Q: What does r2SCAN shifted to the HSE06 gap give for Pb₂Cu(BO₃)₂ (P2₁/c, monoclinic)?
A: The direct-transition absorption onset at α = 1 × 10⁴ cm⁻¹ is 3.81 eV, the computed excess of the optical onset over the energy gap is 0.23 eV, the direct-transition absorption onset at α = 10 × 10⁴ cm⁻¹ is 4.88 eV, the α at 589 nm (direct transitions only) is 0.00 per μm and the η_max of an ideal 0.5 μm thick solar cell (direct transitions only) is 0.3 %.

Q: What does r2SCAN shifted to the HSE06 gap + SOC give for BaAtF (P4/nmm, tetragonal)?
A: The direct-transition absorption onset at α = 1 × 10⁴ cm⁻¹ is 4.01 eV, the computed excess of the optical onset over the energy gap is 0.30 eV, the direct-transition absorption onset at α = 10 × 10⁴ cm⁻¹ is 4.69 eV, the α at 589 nm (direct transitions only) is 0.00 per μm and the η_max of an ideal 0.5 μm thick solar cell (direct transitions only) is 0.1 %.

Task: estimate the r2SCAN result for NdOs₂B₂ (Fddd, orthorhombic).
Answer: V/N 15.1 Å³ per atom

Task: estimate the r2SCAN result for HfGeS (I4/mmm).
Answer: avg. Bader charge (Hf) 1.91 e, avg. Bader charge (Ge) -0.65 e and avg. Bader charge (S) -1.25 e

Task: estimate the r2SCAN result for NaBaFe₄As₄ (Cmmm, orthorhombic).
Answer: plasma frequency 1.66 eV, root-mean-square Fermi velocity 2.13 ×10⁵ m/s, figure of merit ρ_0λ 44.5 ×10⁻¹⁶ Ω m², ħω_p,min 1.29 eV, ħω_p (max) 2.00 eV and resistivity scaling figure of merit ρλ for the best axis 32.1 ×10⁻¹⁶ Ω m²

Task: estimate the r2SCAN result for ZnS (P3m1).
Answer: conduction-band effective mass parallel to the ab plane 0.21 m_0 and electron m* (∥ c) 0.29 m_0
In experiments on ZnS (wurtzite, P63mc), the electron mass is 0.28 m_e (in the basal plane) and the electron mass is 0.28 m_e (along c).

Task: estimate the r2SCAN result for NbCrSi (Pnma, orthorhombic).
Answer: modulus of the chromium nuclear quadrupole coupling e²Qq/h 7.95 MHz, highest-frequency Cr NQR line 4.13 MHz, principal component of the electric field gradient at the silicon site -0.70 ×10²¹ V/m² and quadrupole asymmetry parameter for silicon 0.40

Task: estimate the r2SCAN result for Ca₃Zn₃Ga₈ (Immm, orthorhombic).
Answer: CIELAB lightness L* 84, a* value -1, yellowness (b*) 0.00 and colour coordinate C* (CIELAB) 1